Computed values

## CuCl (copper monochloride), thin film exposing the (110) face, thickness ≈ 9 Å, I substituted for the outermost Cl
DFT (PBEsol) results
IP: 4.59 eV

## MnP-type platinum monosilicide, aluminum-for-silicon substitution, dopant: Al, 25%
DFT (PBE) results
density of states within about 0.4 eV of the Fermi energy: 0.206 states/eV per atom

## ZrNCl (space group R-3m)
PBE+D3(BJ) results
m_e*: 0.85 m₀

## HfSTe, Cl substituting for Te in a sheet, 1 in 12
DFT (PBE) results
calculated HOMO-LUMO energy gap ΔE_HL: 0.000 eV

## Cu2Ni(100) surface (space group #71), film thickness 5.0 Å
PET-OMat-S (machine-learned potential) results
surface formation energy: 1.96 J/m²

## ordered HfS1.5Se0.5 (space group #156), chlorine-for-sulfur substitution (site 3 of 3), substituted fraction x = 1/12
r2SCAN+D3(BJ) results
ΔE_sub: 0.12 eV

## ScLiS2(11-20) surface (space group #166), film thickness 7.4 Å
hybrid DFT (HSE06) results
calculated minimum direct band gap: 3.086 eV

## CdSnO3 (cadmium metastannate), thin film exposing the (0001) face, ~15 Å thick, indexed on the ordered crystal's axes, outermost Cd replaced by Zn
HSE06@PBE results
IP: 8.22 eV